| crystal | space group | method | remark | highest optical phonon frequency at Γ [cm-1] |
|---|---|---|---|---|
| Rb2NbBr2I4 | I4/mmm, no. 139 | DFT (PBEsol) | without LO-TO splitting | 242 |